First-principles data

tetragonal Al2 Ba1 O1 Zr2 (P4/mmm) | r2SCAN meta-GGA | surface energy of the most stable facet and termination: 0.11 J m-2 | Φ (lowest-energy face, lowest-energy termination): 2.08 eV
SrCoAl4 (Pmma) | r2SCAN meta-GGA | surface energy of the most stable facet and termination: 0.46 J m-2 | Φ (lowest-energy face, lowest-energy termination): 2.63 eV
Ba5Hf4NbN10 (P4/n) | r2SCAN meta-GGA | surface energy of the most stable facet and termination: 0.45 J m-2
TiW3 (Fm-3m) | r2SCAN meta-GGA | surface energy of the most stable facet and termination: 2.29 J m-2 | Φ (lowest-energy face, lowest-energy termination): 4.47 eV
orthorhombic Ba6 Cu3 La2 N6 O6 Sr4 (Immm) | DFT (PBEsol) | surface energy of the most stable facet and termination: 0.24 J m-2
monoclinic Hf1 Mg3 N6 O3 Ti5 (C2/m) | r2SCAN meta-GGA | surface energy of the most stable facet and termination: 1.19 J m-2 | Φ (lowest-energy face, lowest-energy termination): 1.35 eV
orthorhombic Al2 Ba2 Bi1 La8 O3 Te1 (Cmmm) | r2SCAN+rVV10 | surface energy of the most stable facet and termination: 0.41 J m-2 | Φ (lowest-energy face, lowest-energy termination): 1.85 eV
tetragonal C2 Hf1 Nb1 (P4/mmm) | r2SCAN meta-GGA | surface energy of the most stable facet and termination: 1.62 J m-2 | Φ (lowest-energy face, lowest-energy termination): 3.52 eV
orthorhombic La2 N4 Th1 Y1 (Imma) | r2SCAN meta-GGA | surface energy of the most stable facet and termination: 0.87 J m-2 | Φ (lowest-energy face, lowest-energy termination): 1.44 eV
tetragonal Cs1 Pt5 Sn1 Te2 (P4/mmm) | r2SCAN meta-GGA | surface energy of the most stable facet and termination: 0.27 J m-2
BaLa3Ac2Sb2Te4 (P4/mmm) | r2SCAN+rVV10 | surface energy of the most stable facet and termination: 0.42 J m-2 | Φ (lowest-energy face, lowest-energy termination): 1.99 eV
tetragonal Ge1 Ru1 Sc2 Sr1 (P4/nmm) | r2SCAN meta-GGA | surface energy of the most stable facet and termination: 0.45 J m-2 | Φ (lowest-energy face, lowest-energy termination): 1.85 eV
CsTi2As2O (P4/mmm) | r2SCAN meta-GGA | surface energy of the most stable facet and termination: 0.23 J m-2 | Φ (lowest-energy face, lowest-energy termination): 1.94 eV
tetragonal Cs1 In3 Pt2 (P4/nmm) | r2SCAN+rVV10 | surface energy of the most stable facet and termination: 0.16 J m-2 | Φ (lowest-energy face, lowest-energy termination): 1.65 eV
trigonal Ba8 O24 Ru7 (P-3m1) | r2SCAN meta-GGA | surface energy of the most stable facet and termination: 0.40 J m-2
tetragonal Al1 Ba1 La5 O2 Te1 (P4/mmm) | r2SCAN+rVV10 | surface energy of the most stable facet and termination: 0.30 J m-2
orthorhombic Ca1 Ge1 (Cmcm) | r2SCAN meta-GGA | surface energy of the most stable facet and termination: 0.70 J m-2 | Φ (lowest-energy face, lowest-energy termination): 3.41 eV
Mn4AlB5 (Cmcm), element: Al | r2SCAN meta-GGA | surface energy of the most stable facet and termination: 1.17 J m-2 | Φ (lowest-energy face, lowest-energy termination): 4.21 eV | Al fraction of the lowest-energy surface in top view: 88 %
monoclinic Cs1 Sc12 Si2 Te12 (P2/m) | r2SCAN+rVV10 | surface energy of the most stable facet and termination: 0.24 J m-2 | Φ (lowest-energy face, lowest-energy termination): 1.09 eV
tetragonal N30 O5 Sc34 Sr1 (I4/m) | r2SCAN meta-GGA | surface energy of the most stable facet and termination: 1.05 J m-2 | Φ (lowest-energy face, lowest-energy termination): 1.20 eV
Y5ON4 (I4/m) | r2SCAN meta-GGA | surface energy of the most stable facet and termination: 1.17 J m-2 | Φ (lowest-energy face, lowest-energy termination): 2.25 eV
tetragonal Si5 Tc3 U2 (P4/mnc) | r2SCAN meta-GGA | surface energy of the most stable facet and termination: 1.50 J m-2 | Si fraction of the lowest-energy surface in top view: 57 %
Sc2As (P4/nmm) | r2SCAN meta-GGA | surface energy of the most stable facet and termination: 1.06 J m-2
CsCl-type ThTe | r2SCAN+rVV10 | surface energy of the most stable facet and termination: 0.87 J m-2 | Φ (lowest-energy face, lowest-energy termination): 3.98 eV
orthorhombic Ca1 N3 Zr2 (Immm) | r2SCAN+rVV10 | surface energy of the most stable facet and termination: 1.32 J m-2 | Φ (lowest-energy face, lowest-energy termination): 1.79 eV
KSc4As3Te2 (R-3m) | r2SCAN meta-GGA | surface energy of the most stable facet and termination: 0.53 J m-2 | Φ (lowest-energy face, lowest-energy termination): 1.30 eV
tetragonal In2 O1 Sc4 (I4/mmm) | r2SCAN meta-GGA | surface energy of the most stable facet and termination: 0.77 J m-2 | Φ (lowest-energy face, lowest-energy termination): 3.62 eV
tetragonal Ag1 Al6 B60 La11 (P4/mmm), element: Al | r2SCAN meta-GGA | surface energy of the most stable facet and termination: 1.08 J m-2 | Φ (lowest-energy face, lowest-energy termination): 4.37 eV | Al fraction of the lowest-energy surface in top view: 75 %
tetragonal Al2 B9 La2 (I4/mmm), element: Al | r2SCAN meta-GGA | surface energy of the most stable facet and termination: 1.08 J m-2 | Φ (lowest-energy face, lowest-energy termination): 2.88 eV | Al fraction of the lowest-energy surface in top view: 77 %
orthorhombic B4 Pt2 Ta3 (Immm), element: Pt | r2SCAN meta-GGA | surface energy of the most stable facet and termination: 2.42 J m-2
orthorhombic Ba4 Cs1 Si5 (Cmcm) | r2SCAN+rVV10 | surface energy of the most stable facet and termination: 0.17 J m-2 | Φ (lowest-energy face, lowest-energy termination): 1.26 eV
La2Th2CN3 (R-3m) | r2SCAN meta-GGA | surface energy of the most stable facet and termination: 0.84 J m-2